Calculated properties

Cu2CdSiTe2S2 [Fmm2] was studied in perturbation theory (r²SCAN), where its ion-clamped dielectric constant passed to AMSET equals 8.8. Within r²SCAN, CaBi2 (010) [Cmcm] is found to have an electron work function of 3.5 eV. Within r²SCAN, tantalum(V) oxide (11-2) [C2] is found to have a surface energy σ of 0.2 J/m^2. Within the Boltzmann equation for a metal (on r²SCAN's electron-phonon coupling, with PBEsol's spin-orbit correction), Li8CdTl3 [Cm] is found to have a conduction-electron mean free path at room temperature calculated with r2SCAN plus any correction for spin-orbit interaction of 6.1 nm, a r2SCAN electron-phonon resistivity at room temperature, SOC-corrected where applicable of 29.18 micro-ohm cm, a r2SCAN square-wire resistivity ρ (w = 8 nm, T = 300 K, any SOC correction included) of 34.5 micro-ohm cm, an electron Drude lifetime τ_D at room temperature from r2SCAN, with spin–orbit correction if any of 7.7 fs, a ratio of the resistivity along the least conductive direction to that along the most conductive of 2.24 and a ρ_el-ph (T = 300 K, lowest-resistivity direction) of 21.33 micro-ohm cm. CsGdCdSe3 [Cmcm] was studied in r²SCAN, where its largest local moment equals 6.99 Bohr magnetons, its saturation magnetisation μ_0M_s equals 0.00 T and its magnetic energy difference ΔE = E_other − E_FM (lowest-energy other order) equals -2 meV per magnetic atom. Within r²SCAN, YMoN3 [Pna2_1] is found to have a bulk modulus K of 168 GPa. Within PBEsol, BaCuSn2 [Cmcm] is found to have a net magnetization of 0.0 μB/atom. double perovskite Ca2ScNbO6 was studied in HSE06, where its electronic dielectric constant equals 4.19, its wavenumber of the lowest optical phonon at the Γ point equals 111 1/cm and its ω_max(Γ) with LO–TO splitting equals 810 1/cm.